Computed values

When the recoil ejection of N from the surface of initially bare cubic TaN(100), then modified (N replaced by O: 5.2 per nm²) (one trajectory with 11.41 eV imparted along the outward normal to N lying 2.38 Å below the uppermost atom and held to the surface by 4 N-Ta bonds, 0.77 nm² surface cell at 0 K) is calculated with r2SCAN molecular dynamics, the site-projected magnetic moment of the N (atomic spheres) at 4.39 fs is 0.00 Bohr magnetons, the site-projected magnetic moment of the N (atomic spheres) at 9.15 fs is 0.01 Bohr magnetons, the site-projected magnetic moment of the N (atomic spheres) at 14.41 fs is 0.02 Bohr magnetons, the site-projected magnetic moment of the N (atomic spheres) at 20.74 fs is 0.85 Bohr magnetons, the site-projected magnetic moment of the N (atomic spheres) at 30.18 fs is 1.45 Bohr magnetons and the site-projected magnetic moment of the N (atomic spheres) at 42.77 fs is 1.67 Bohr magnetons.